Computed values

F5 Pb1 Tl3 in P4/nmm by r²SCAN+rVV10 => shear modulus 12 GPa, Young's modulus 32 GPa
Al1 F6 Li1 Rb2 in Fm-3m by DFT (r2SCAN) => shear modulus 18 GPa, Young's modulus 49 GPa
Cs3Zn4Sb5O18 in P-62c by r²SCAN+rVV10 => shear modulus 24 GPa, Young's modulus 63 GPa
B2 IrAl in Pm-3m by DFT (PBE) => shear modulus 103.6 GPa, Young's modulus 270 GPa